DFT results

## GeZrO₄ in P2₁/c, monoclinic
DFT (PBEsol) results
hole conductivity effective mass (directional harmonic mean): 1.923 m0

## Ge₃Si₇ in Imm2, orthorhombic, (001) plane strained biaxially by +3%, remaining dimensions unchanged
DFT (r2SCAN) results
hole conductivity effective mass (directional harmonic mean): 0.162 m0
strain energy E_s: 23.29 meV/atom
average in-plane stress (σ_xx + σ_yy)/2 (tensile > 0): 5.584 GPa

## InAl₃P₂As₂ in R3m, rhombohedral
DFT (r2SCAN) results
hole conductivity effective mass (directional harmonic mean): 0.307 m0

## LaLuAl₂O₆ in R32, rhombohedral, (0001) in-plane biaxial strain of -1.2%
DFT (PBE) results
remark: doubtful
hole conductivity effective mass (directional harmonic mean): 1.740 m0

## MgZn₃O₄ in Cm, monoclinic, (001) in-plane biaxial strain of +4.5%
DFT (PBEsol) results
hole conductivity effective mass (directional harmonic mean): 0.528 m0

## Pb₂TiSnO₆ in P4/mmm, tetragonal, in the Ba₂TiSnO₆ lattice
DFT (PBE) results
remark: doubtful
hole conductivity effective mass (directional harmonic mean): 1.524 m0

## InGaO3 in C2/m, at 8 GPa
mBJ results
remark: doubtful
hole conductivity effective mass (directional harmonic mean): 3.056 m0

## RbCdF3 in Pm-3m, -2.25% biaxial strain in the (110) plane, other dimensions held
DFT (r2SCAN) results
remark: doubtful
hole conductivity effective mass (directional harmonic mean): 0.990 m0

## HfMoO₅ in C2, monoclinic
DFT (r2SCAN) results
remark: doubtful
hole conductivity effective mass (directional harmonic mean): 2.785 m0

## germanium phosphide (GeP), 2D sheet, in-plane ε_xx = ε_yy = +1%
DFT (r2SCAN) results
hole conductivity effective mass (directional harmonic mean): 2.338 m0
strain energy E_s: 1.858 meV/atom
average in-plane stress (tensile positive): 1.043 N/m

## cubic cerium dioxide, (111) in-plane biaxial strain of -2%
DFT (LDA) results
remark: doubtful
hole conductivity effective mass (directional harmonic mean): 1.320 m0

## W3MoSe8 in Pmm2
vdW-DF results
hole conductivity effective mass (directional harmonic mean): 0.844 m0